First-principles data

Within r2SCAN, from the Fermi surface, Mg2Ni3Si Laves phase is found to have an average unscreened plasma frequency of 3.75 eV.